Computed values

monoclinic C16H17NO4SZn (P2_1) by r2SCAN+rVV10 → Pugh's ratio B/G 2.24, longitudinal speed of sound 3.42 km s⁻¹, v_t 1.81 km s⁻¹, average elastic wave velocity v_m 2.02 km s⁻¹, Debye temperature 281 K, minimum lattice thermal conductivity κ_min 0.85 W m-1 K-1
tetragonal Sr3TiVO7 (I4mm) by r2SCAN+U → Pugh's ratio B/G 1.75, longitudinal speed of sound 7.16 km s⁻¹, v_t 4.08 km s⁻¹, average elastic wave velocity v_m 4.54 km s⁻¹, Debye temperature 578 K, minimum lattice thermal conductivity κ_min 1.6 W m-1 K-1
SrY2Ir2 (I4/mmm) by r2SCAN meta-GGA (remark: metallic, and in good metals electrons carry most of the heat) → Pugh's ratio B/G 3.01, longitudinal speed of sound 3.76 km s⁻¹, v_t 1.80 km s⁻¹, average elastic wave velocity v_m 2.03 km s⁻¹, Debye temperature 205 K, minimum lattice thermal conductivity κ_min 0.47 W m-1 K-1
orthorhombic Sc6CoZn5 (Cmmm) by r2SCAN meta-GGA (remark: metallic, and in good metals electrons carry most of the heat) → Pugh's ratio B/G 1.62, longitudinal speed of sound 5.50 km s⁻¹, v_t 3.20 km s⁻¹, average elastic wave velocity v_m 3.55 km s⁻¹, Debye temperature 403 K, minimum lattice thermal conductivity κ_min 0.96 W m-1 K-1
CoZn6 (Cmmm) by r2SCAN meta-GGA (remark: metallic, and in good metals electrons carry most of the heat) → Pugh's ratio B/G 1.74, longitudinal speed of sound 4.82 km s⁻¹, v_t 2.75 km s⁻¹, average elastic wave velocity v_m 3.06 km s⁻¹, Debye temperature 376 K, minimum lattice thermal conductivity κ_min 0.98 W m-1 K-1
orthorhombic dibarium silicide (Ba2Si) (Pnma) by r2SCAN meta-GGA → Pugh's ratio B/G 1.89, longitudinal speed of sound 3.08 km s⁻¹, v_t 1.72 km s⁻¹, average elastic wave velocity v_m 1.91 km s⁻¹, Debye temperature 168 K, minimum lattice thermal conductivity κ_min 0.32 W m-1 K-1
Sr3Cu2In3 (C2/m) by r2SCAN meta-GGA (remark: metallic, and in good metals electrons carry most of the heat) → Pugh's ratio B/G 2.04, longitudinal speed of sound 3.32 km s⁻¹, v_t 1.81 km s⁻¹, average elastic wave velocity v_m 2.02 km s⁻¹, Debye temperature 198 K, minimum lattice thermal conductivity κ_min 0.42 W m-1 K-1
DyZn (Pm-3m) by r2SCAN meta-GGA (remark: metallic, and in good metals electrons carry most of the heat) → Pugh's ratio B/G 1.92, longitudinal speed of sound 3.61 km s⁻¹, v_t 2.00 km s⁻¹, average elastic wave velocity v_m 2.23 km s⁻¹, Debye temperature 236 K, minimum lattice thermal conductivity κ_min 0.54 W m-1 K-1